crystal & space group & system & lab value & theory & remark & result \\
\hline
SiP2O7 & P63/m & - & - & DFT-HSE06 & - & calculated E_g (direct) 8.29 eV \\
SnZnMgO4 (211) surface & I-42d & - & - & DFT-r2SCAN & may be polar & specific surface energy 1.67 J m-2 \\
TiAg2Cs2Te4 & P42/mcm & - & - & r²SCAN+rVV10 & - & mean atomic volume 35.1 Å^3/atom \\
VP2O7 & C2/c & - & - & DFT-r2SCAN & - & compression modulus 33 GPa \\
Pt5CoCaSb (112) surface & P4/mmm & - & - & RPBE & - & RPBE ΔE_ads(*H) -0.54 eV; RPBE adsorption energy of OH 0.02 eV; RPBE-calculated ΔE_ads(H) − ΔE_ads(OH) -0.55 eV \\
InTa35TiSi17C18 & P3m1 & - & - & DFT-r2SCAN & - & mean atomic volume 13.8 Å^3/atom \\
Cs2NaGdHF5 & P3m1 & (10-10) surface & - & DFT-r2SCAN & may be polar & specific surface energy 0.53 J m-2 \\
HgTe (mercury(II) telluride) & P3221 & - & HgTe (F-43m): formation enthalpy = -7.6 kcal/mol (298 K) & r²SCAN+rVV10 & - & formation energy per atom -0.15 eV/atom \\
WBSe3 & P-3m1 & - & - & rev-vdW-DF2 & - & formation energy per atom -0.39 eV/atom \\
Ga2CuRh (110) surface & Cmme & - & - & r²SCAN+rVV10 & - & specific surface energy 1.54 J m-2 \\
In3P3Se4S8 & C2 & - & - & HSE06+D3 & - & calculated bandgap 2.92 eV \\
scheelite strontium tungsten oxide & - & - & formation enthalpy = -398.3 kcal/mol (298 K) & DFT-r2SCAN & - & formation energy per atom -2.89 eV/atom \\
NbTiZrO6 & P21/c & - & - & DFT-r2SCAN & - & mean atomic volume 10.9 Å^3/atom \\
Si7O4N2 (001) surface & P21 & - & - & DFT-r2SCAN & - & VBM depth below vacuum 5.11 eV \\
SiC (carborundum) & Pbca & - & SiC (3C, F-43m): smallest direct gap = 6.0 eV (298 K); SiC (α (mainly 6H), P63mc): density = 3216 kg/m³ (ceramic, hot-pressed, Al-based sintering aid) & DFT-HSE06 & - & calculated E_g (direct) 3.95 eV; D_calc 3.10 g/cm^3; decomposition energy (negative if stable) 95 meV atom⁻¹ \\
Zn2CdMgTe4 & I-42m & - & - & HSEsol & - & calculated E_g (direct) 2.16 eV; calculated E_gap with SO coupling 1.86 eV; D_calc 5.27 g/cm^3; decomposition energy (negative if stable) 15 meV atom⁻¹ \\
NbSnO3F & Pna21 & - & - & DFT-HSE06 & - & calculated bandgap 3.27 eV \\
PdAg2RbCsTe3 (001) surface & Cmce & - & - & RPBE & relaxed again to a c axis 8% longer than its try's & RPBE ΔE_ads(*O) 1.47 eV \\
Mo3Hf2N6 & P63/mcm & - & - & DFT-r2SCAN & - & D_calc 9.88 g/cm^3; cohesion energy 6.36 eV/atom; DOS at the Fermi level 0.433 per eV per atom \\
Al4Ni3Mn & R-3m & - & - & DFT-r2SCAN & - & magnetic moment per atom 0.00 μB per atom \\
Zr8O8TeSe3S4 & P4mm & - & - & r²SCAN+rVV10 & - & mean atomic volume 15.8 Å^3/atom \\
Mn7Si2B6 (001) surface & I-4m2 & - & - & DFT-r2SCAN & - & specific surface energy 1.93 J m-2 \\
scheelite-type hafnium germanate & - & ion: H, by: interstitial, directions: 3 & - & a search for hops corrected in HSE06 (with a learned potential, which alone relaxed some or all structures) & - & energy barrier for interstitial hydrogen migration in three dimensions with the HSE06 hybrid functional 0.56 eV \\
CdMgAgTlSe4 (010) surface & P2221 & - & - & DFT-r2SCAN & - & VBM depth below vacuum 5.20 eV \\
Sc2BaTe4 & P2/m & - & - & DFT-r2SCAN & - & formation energy per atom -1.61 eV/atom \\
Gd2MoO6 & C2/c & - & - & r²SCAN+rVV10 & - & compression modulus 125 GPa \\
SnHfLu2S6 & Pmc21 & - & - & r²SCAN+rVV10 & - & mean atomic volume 22.8 Å^3/atom \\
W2CuBiO8 & P2/c & - & - & DFT-HSE06 & - & magnetic moment per atom 0.00 μB per atom \\
Pt9Ir3Tm4 & Pm-3m & - & - & DFT-r2SCAN & 4f moments left out & magnetic moment per atom 0.00 μB per atom \\
Ba11As4Se5 & Cc & - & - & DFT-r2SCAN & - & magnetic moment per atom 0.00 μB per atom \\
olivine-type beryllium aluminium oxide (100) surface & - & - & - & r²SCAN+U & - & specific surface energy 2.20 J m-2 \\
LiP3H2 & Pc & - & - & DFT-r2SCAN & - & calculated E_g (direct) 1.99 eV \\